| Formula | Symmetry | Case | Method | Remark | Result |
|---|---|---|---|---|---|
| Rh₂Ni₃ (001) surface | Immm | 19.2 Å thin film | r²SCAN | - | average nearest-neighbor distance ⟨dNN⟩ 2.521 Å; film thickness measured between the outermost atomic centers 17.85 Å; minimum nearest-neighbour distance 2.491 Å |
| PdZnF₆ (11-20) surface | R-3 | 12.5 Å thin film | r²SCAN | - | average nearest-neighbor distance ⟨dNN⟩ 1.919 Å; film thickness measured between the outermost atomic centers 12.09 Å; minimum nearest-neighbour distance 1.870 Å |
| SrNi₂Ga₂ (010) surface | Fddd | 7.8 Å thin film | r²SCAN | - | average nearest-neighbor distance ⟨dNN⟩ 2.490 Å; film thickness measured between the outermost atomic centers 6.256 Å; minimum nearest-neighbour distance 2.307 Å |
| V₃Ru₂Ga₂ (10-11) surface | R-3m | 7.2 Å thin film | r²SCAN | - | average nearest-neighbor distance ⟨dNN⟩ 2.482 Å; film thickness measured between the outermost atomic centers 6.480 Å; minimum nearest-neighbour distance 2.422 Å |
| CrSeI | P2₁/m | atomically thin sheet, 2 layers thick | r2SCAN+rVV10 | - | average nearest-neighbor distance ⟨dNN⟩ 2.581 Å; thickness between the outermost atoms 9.784 Å; average spacing between adjacent layers 6.523 Å |
| RuB2 | - | (100) film, about 10 Å thick, with Fe for the outermost Ru | GGA-PBEsol | - | average nearest-neighbor distance ⟨dNN⟩ 1.872 Å; thickness between the outermost atoms 8.322 Å; distance from a substituted site to the nearest host atom in the film 1.955 Å |
| Ba₂PdGa₂ (010) surface | C2/m | 8.6 Å thin film | GGA-PBEsol | - | average nearest-neighbor distance ⟨dNN⟩ 2.801 Å; film thickness measured between the outermost atomic centers 7.116 Å; minimum nearest-neighbour distance 2.439 Å |
| Hf₂Co₃Al (10-10) surface | P6₃/mmc | 8.7 Å thin film | GGA-PBEsol | - | average nearest-neighbor distance ⟨dNN⟩ 2.473 Å; film thickness measured between the outermost atomic centers 7.322 Å; minimum nearest-neighbour distance 2.250 Å |
| BaFeN3 | C2/m | (010) surface, 8.9 Å film | r²SCAN | - | average nearest-neighbor distance ⟨dNN⟩ 1.706 Å; film thickness measured between the outermost atomic centers 6.928 Å; minimum nearest-neighbour distance 1.164 Å |
| VPd₅Au₂ (100) surface | I4/mmm | 7.9 Å thin film | GGA-PBEsol | - | average nearest-neighbor distance ⟨dNN⟩ 2.606 Å; film thickness measured between the outermost atomic centers 6.072 Å; minimum nearest-neighbour distance 2.434 Å |
| YbHg | Pm-3m | (110) surface, 7.8 Å film | r²SCAN | - | average nearest-neighbor distance ⟨dNN⟩ 3.177 Å; film thickness measured between the outermost atomic centers 5.238 Å; minimum nearest-neighbour distance 3.147 Å |
| Mn₃N₂ (manganese(II) nitride) | - | film, in (101) orientation,, thickness ≈ 11 Å, Co substituted for the outermost Mn | GGA-PBEsol | doubtful | average nearest-neighbor distance ⟨dNN⟩ 1.866 Å; thickness between the outermost atoms 9.158 Å; distance from a substituted site to the nearest host atom in the film 1.781 Å |
| Bi₃GaO₆ (001) surface | P2₁/c | 16.2 Å thin film | GGA-PBEsol | - | average nearest-neighbor distance ⟨dNN⟩ 2.072 Å; film thickness measured between the outermost atomic centers 15.45 Å; minimum nearest-neighbour distance 1.894 Å |
| TaAu2Cu | P4/mmm | (110) surface, 8.2 Å film | r²SCAN | - | average nearest-neighbor distance ⟨dNN⟩ 2.694 Å; film thickness measured between the outermost atomic centers 6.285 Å; minimum nearest-neighbour distance 2.644 Å |
| HgSe (mercury selenide) | Pmmn | (001) slab, 6.4 Å thin film | GGA-PBEsol | - | average nearest-neighbor distance ⟨dNN⟩ 2.508 Å; film thickness measured between the outermost atomic centers 3.530 Å; minimum nearest-neighbour distance 2.489 Å |
| InB₄Sb₅ (100) surface | Imm2 | 5.6 Å thin film | r²SCAN | - | average nearest-neighbor distance ⟨dNN⟩ 2.159 Å; film thickness measured between the outermost atomic centers 4.408 Å; minimum nearest-neighbour distance 1.675 Å |
| Au₃Sn₄ | - | film, in (100) orientation,, thickness ≈ 8 Å, indices referred to the ordered cell, In substituted for the outermost Sn | GGA-PBEsol | - | average nearest-neighbor distance ⟨dNN⟩ 2.741 Å; thickness between the outermost atoms 6.870 Å; distance from a substituted site to the nearest host atom in the film 2.716 Å |
| MoSi₂ (molybdenum disilicide) | Pnma | (001) slab, 4.2 Å thin film | r²SCAN | - | average nearest-neighbor distance ⟨dNN⟩ 2.460 Å; film thickness measured between the outermost atomic centers 2.597 Å; minimum nearest-neighbour distance 2.445 Å |
| Ta₂WB₂ | - | film, in (100) orientation,, thickness ≈ 12 Å, indices referred to the ordered cell, Ti substituted for the outermost Ta | GGA-PBEsol | - | average nearest-neighbor distance ⟨dNN⟩ 2.167 Å; thickness between the outermost atoms 10.93 Å; distance from a substituted site to the nearest host atom in the film 2.290 Å |
| Nb₅Pd₄As₄ | - | film, in (110) orientation,, thickness ≈ 7 Å, Au substituted for the outermost Pd | GGA-PBEsol | - | average nearest-neighbor distance ⟨dNN⟩ 2.557 Å; thickness between the outermost atoms 7.617 Å; distance from a substituted site to the nearest host atom in the film 2.667 Å |
| Mg₃RhPt₂In₃ (10-10) surface | P-62m | 20.0 Å thin film | GGA-PBEsol | - | average nearest-neighbor distance ⟨dNN⟩ 2.729 Å; film thickness measured between the outermost atomic centers 18.21 Å; minimum nearest-neighbour distance 2.669 Å |
| Au₂GeSb (001) surface | Pmmn | 14.8 Å thin film | r²SCAN | - | average nearest-neighbor distance ⟨dNN⟩ 2.714 Å; film thickness measured between the outermost atomic centers 13.18 Å; minimum nearest-neighbour distance 2.660 Å |
| La₂NiZnO₆ (11-20) surface | R-3 | 8.2 Å thin film | r²SCAN | - | average nearest-neighbor distance ⟨dNN⟩ 1.972 Å; film thickness measured between the outermost atomic centers 7.532 Å; minimum nearest-neighbour distance 1.790 Å |
| AuCu₂Sn₃ (10-10) surface | P-3m1 | 7.3 Å thin film | r²SCAN | - | average nearest-neighbor distance ⟨dNN⟩ 2.593 Å; film thickness measured between the outermost atomic centers 5.757 Å; minimum nearest-neighbour distance 2.457 Å |
| CoNi₂Zn (10-10) surface | R-3m | 4.3 Å thin film | r²SCAN | - | average nearest-neighbor distance ⟨dNN⟩ 2.392 Å; film thickness measured between the outermost atomic centers 4.705 Å; minimum nearest-neighbour distance 2.357 Å |
| Y₂Pd₆B (0001) surface | R-3m | 18.5 Å thin film | r²SCAN | - | average nearest-neighbor distance ⟨dNN⟩ 2.309 Å; film thickness measured between the outermost atomic centers 16.58 Å; minimum nearest-neighbour distance 2.101 Å |
| InMnGaF₆ (11-20) surface | P312 | 10.9 Å thin film | HSE06 | - | average nearest-neighbor distance ⟨dNN⟩ 1.969 Å; film thickness measured between the outermost atomic centers 10.40 Å; minimum nearest-neighbour distance 1.782 Å |
| Y2ScAlO6 | R-3 | (11-20) surface, 8.2 Å film | r²SCAN | - | average nearest-neighbor distance ⟨dNN⟩ 1.968 Å; film thickness measured between the outermost atomic centers 7.209 Å; minimum nearest-neighbour distance 1.822 Å |
| FePt2Ga | I4/mmm | (100) surface, 5.8 Å film | GGA-PBEsol | - | average nearest-neighbor distance ⟨dNN⟩ 2.642 Å; film thickness measured between the outermost atomic centers 4.168 Å; minimum nearest-neighbour distance 2.614 Å |
| YMoN3 | Ama2 | (100) surface, 3.7 Å film | HSE06 | - | average nearest-neighbor distance ⟨dNN⟩ 1.879 Å; film thickness measured between the outermost atomic centers 2.305 Å; minimum nearest-neighbour distance 1.790 Å |
| Mn2As | F-43m | (110) surface, 5.8 Å film | GGA-PBEsol | doubtful | average nearest-neighbor distance ⟨dNN⟩ 2.354 Å; film thickness measured between the outermost atomic centers 4.210 Å; minimum nearest-neighbour distance 2.302 Å |
| Hf6ZrTi2 | P6/mmm | (11-20) surface, 9.7 Å film | r²SCAN | - | average nearest-neighbor distance ⟨dNN⟩ 2.857 Å; film thickness measured between the outermost atomic centers 7.561 Å; minimum nearest-neighbour distance 2.654 Å |